Task: estimate the RPBE result for an O vacancy close to the o-Hf0.5Zr0.5O2(100)/a-Al2O3 heterointerface (1.3 Å into the amorphous Al2O3 from interface 1, total charge 0, reaction: the O vacancy + H2 → 2 H on its cations) (remark: one path at one site in one model; the H2 is bound to the site; the reactants have a lower arrangement; not checked against measurements).
Answer: E_a (forward) 0.20 eV and ΔE = E_final − E_initial -1.84 eV

Q: What does HSE06-D3(BJ)//r²SCAN+rVV10 give for the etch step *GeF + *O + HF(g) + HF(g) → *GeF-F + *O-H + HF(g) (HF splitting its H-F bond over GeF and O, with a second HF as the proton's relay) on fluorinated rutile GeO2(110), with 5.6 terminal F and 5.6 bridging F per nm² (1.07 nm² cell) (remark: not checked against measurements; other bonds change too; sensitive to the slab's thickness)?
A: The reaction barrier measured from the adsorbed initial state is 2.80 eV, the barrier height relative to the separated reactants is 2.15 eV and the reverse barrier from the adsorbed products is 1.09 eV.